At the AM05 level, triclinic Zn2Cu4Ge2Se5S3 in P1 (remark: doubtful: it includes the strain energy of another functional's geometry) shows a formation energy of -0.36 eV per atom.